DFT results

| crystal | system | method | remark | result |
|---|---|---|---|---|
| CHCCHC(C)CHC adsorbed on the Ru(10-11) surface | - | RPBE//rev-vdW-DF2 | the same calculation in rev-vdW-DF2 missed its lab check | formation energy relative to CH4(g) and H2(g) 8.74 eV |
| O atom adsorbed on Mo(110) at a F precoverage of 7.1 nm⁻² | 1.12 nm² cell | RPBE//rev-vdW-DF2 | the same calculation in rev-vdW-DF2 missed its lab check on clean surfaces | formation energy relative to H2O(g) and H2(g) -0.91 eV; change in adsorption energy relative to the clean surface (positive = weaker binding) 0.49 eV |